cubic CoGa(110) on a cubic CaS(100) substrate by r2SCAN+rVV10 with HSE06 band edges (remark: this method failed a lab check: a barrier's change between two metals on one substrate) -> electron barrier 0.744 eV, hole barrier 2.65 eV
fcc Al(111) on a chalcopyrite AgGaTe2(110) substrate, lattice match 2 by r2SCAN+rVV10 with HSE06 band edges (remark: this method failed a lab check: a barrier's change between two metals on one substrate) -> electron barrier 0.388 eV, hole barrier 0.671 eV
orthorhombic PdSi(101) on a rhombohedral YOF(0001) substrate, lattice match 2 by r2SCAN+rVV10 with HSE06 band edges (remark: this method failed a lab check: a barrier's change between two metals on one substrate) -> electron barrier 3.60 eV, hole barrier 3.06 eV
hexagonal C(0001) on a foordite SnNb2O6(001) substrate by r2SCAN+rVV10 with HSE06 band edges (remark: this method failed a lab check: a barrier's change between two metals on one substrate) -> electron barrier 0.357 eV, hole barrier 2.12 eV
orthorhombic Ag3Sn(001) on a chalcopyrite AgAlTe2(110) substrate by r2SCAN+rVV10 with HSE06 band edges (remark: this method failed a lab check: a barrier's change between two metals on one substrate) -> electron barrier 1.15 eV, hole barrier 0.808 eV
fcc Rh(100) on a tetragonal AlInAs2(100) [zincblende (110)] substrate, lattice match 2 by r2SCAN+rVV10 with HSE06 band edges (remark: this method failed a lab check: a barrier's change between two metals on one substrate) -> electron barrier 0.958 eV, hole barrier 0.440 eV
La on GaSb(100) by r2SCAN with HSE06 band edges (remark: this method failed a lab check: a barrier's change between two contacts on one III–V crystal; this method failed a lab check: a barrier's change between two nitrides or other such compounds on Si or Ge) -> electron barrier 0.0491 eV, hole barrier 0.488 eV
monoclinic NbSb2(20-1) on a trigonal SrMg2N2(10-11) substrate by r2SCAN+rVV10 with HSE06 band edges (remark: this method failed a lab check: a barrier's change between two metals on one substrate) -> electron barrier 1.87 eV, hole barrier 1.08 eV
fcc Ag(111) on a rhombohedral TlErS2(0001) substrate by r2SCAN+rVV10 with HSE06 band edges (remark: this method failed a lab check: a barrier's change between two metals on one substrate; 4f levels left out) -> electron barrier 1.04 eV, hole barrier 0.769 eV
Ag(111) on a corundum-type Ga2O3(0001) substrate by r2SCAN+rVV10 with HSE06 band edges -> electron barrier 2.14 eV
tetragonal WSi2(101) on an orthorhombic SiS2(110) substrate, lattice match 3 by r2SCAN+rVV10 with HSE06 band edges (remark: this method failed a lab check: a barrier's change between two metals on one substrate) -> electron barrier 1.80 eV, hole barrier 2.08 eV
L12 HfIr3(100) on a rock-salt TmN(100) substrate by r2SCAN+rVV10 with HSE06 band edges (remark: this method failed a lab check: a barrier's change between two metals on one substrate; 4f levels left out) -> electron barrier 0.372 eV, hole barrier 0.563 eV